Simulation summary

According to r2SCAN, CsCuO [I4/mmm] has a density ρ of 4.80 g cm⁻³, a formation energy with respect to competing phases of -55 meV/atom and an E_coh of 3.54 eV/atom. According to r2SCAN, Ba8Ni [P-6m2] has a density ρ of 3.65 g cm⁻³, an E_coh of 2.34 eV/atom and a density of states at the Fermi energy of 0.73 per eV per atom. According to r2SCAN+rVV10, Mn7Ni2Bi8 [P-3m1] has a density ρ of 9.53 g cm⁻³, a formation energy with respect to competing phases of 74 meV/atom, an E_coh of 3.23 eV/atom and a density of states at the Fermi energy of 0.55 per eV per atom. At the r2SCAN+rVV10 level, La2Au [Pnma] shows a density ρ of 8.78 g cm⁻³, a formation energy with respect to competing phases of -18 meV/atom, an E_coh of 4.70 eV/atom and a density of states at the Fermi energy of 0.89 per eV per atom. According to r2SCAN+rVV10, LiTiPdGa [F-43m] has a density ρ of 6.85 g cm⁻³, a formation energy with respect to competing phases of -45 meV/atom and an E_coh of 4.10 eV/atom. According to PBE, CsTl4Br5 [C2/m] has a density ρ of 5.47 g cm⁻³, a formation energy with respect to competing phases of 5 meV/atom and an E_coh of 2.63 eV/atom. According to r2SCAN, TiNi3 [P63/mmc] has a density ρ of 8.16 g cm⁻³, a formation energy with respect to competing phases of 15 meV/atom, an E_coh of 5.11 eV/atom and a density of states at the Fermi energy of 0.28 per eV per atom. According to r2SCAN, MoB2 [P63/mmc] has a density ρ of 6.84 g cm⁻³, an E_coh of 6.35 eV/atom and a density of states at the Fermi energy of 0.17 per eV per atom. As measured, MoB2 (C32, P6/mmm) has a density of 7.9 g/cm³. As measured, MoB2 (phase not stated) has a cohesive energy of 446.1 kcal/mol (derived from the formation enthalpy).